DFT results

[DFT-PBE] AuCu2In (space group F-43m): average DOS within approximately ±0.2 eV of the Fermi level = 0.274 states/eV per atom, average vF = 12.64 10⁵ m/s
[DFT (LDA)] PbHf4C3Ge2 (space group R3m), at 6 GPa: average DOS within approximately ±0.2 eV of the Fermi level = 0.425 states/eV per atom
[DFT-r2SCAN] Fe6CoPt (space group P4/mmm): average DOS within approximately ±0.2 eV of the Fermi level = 0.410 states/eV per atom, spin polarization near EF = -36.99 %, maximum site-projected spin moment = 2.940 μ_B
[DFT-PBEsol] MgAg2In (space group Fm-3m), -4.5% uniaxial strain along [111] (remark: doubtful: the k-mesh, or the interpolation on it, may be too coarse): average DOS within approximately ±0.2 eV of the Fermi level = 0.205 states/eV per atom, average vF = 13.73 10⁵ m/s